{"compound": "tetragonal RuFeSi4", "space_group": "P4/mmm", "method": "PET-OMat-S (machine-learned potential)", "lowest optical phonon at the zone centre (negative if imaginary) [cm⁻¹]": 157.6}
{"compound": "orthorhombic W2Mo", "space_group": "Fmmm", "system": "+0.75% [010] uniaxial strain", "method": "r2SCAN", "volume [Å³ per atom]": 15.9}
{"compound": "sinoite (disilicon dinitride oxide)", "system": "ε_biax = -3% in the (010) plane", "method": "PBE", "mean in-plane stress, positive in tension [GPa]": -9.673}
{"compound": "orthorhombic LaCoO2Se", "space_group": "Pmm2", "method": "PBEsol", "volume [Å³ per atom]": 15.5}
{"compound": "rhombohedral Al4C2Sn", "space_group": "R3m", "system": "pressure: 8 GPa", "method": "PBE+D3(BJ)", "lattice constant a [Å]": 3.168, "lattice constant c [Å]": 33.95, "density [g/cm³]": 4.231, "mean distance to the nearest neighbour [Å]": 2.098, "shortest distance from C to its first shell of neighbours [Å]": 1.852, "longest distance from C to its first shell of neighbours [Å]": 2.099}
{"compound": "rhombohedral TiIrO3", "space_group": "R-3", "method": "PBEsol", "density of states within about 0.2 eV of the Fermi level [states/eV per atom]": 0.603}
{"compound": "vanadium(IV) telluride (VTe2)", "system": "ultrathin sheet, biaxial strain ε_∥ = +2%", "method": "r2SCAN", "remark": "doubtful", "net moment [μB per atom]": 0.44}
{"compound": "orthorhombic Mn2GaSi", "space_group": "Pmn21", "system": "without spin polarization", "method": "PBE", "density of states within about 0.2 eV of the Fermi level [states/eV per atom]": 1.443, "energy relative to the ferromagnetic start [meV per Mn atom]": 114.9}
{"compound": "CdZnO2", "space_group": "P3m1", "system": "+1.5% biaxial strain in the (0001) plane", "method": "PBE", "volume [Å³ per atom]": 14.7}
{"compound": "rhombohedral Cu2BrI", "space_group": "R3m", "method": "GFN1-xTB (tight binding)", "lowest optical phonon at the zone centre (negative if imaginary) [cm⁻¹]": 44.01}
{"compound": "platinum(IV) selenide (PtSe2)", "system": "ultrathin sheet, biaxial strain ε_∥ = +2.4%", "method": "PBEsol", "ionization potential [eV]": 5.67}
{"compound": "trigonal molybdenum sulfoselenide (MoSeS)", "space_group": "P-3m1", "system": "-1.5% [11-20] uniaxial strain", "method": "GFN1-xTB (tight binding)", "remark": "doubtful: it relaxed to a cell whose proportions differ from the given one's by over 8%", "volume [Å³ per atom]": 18.8}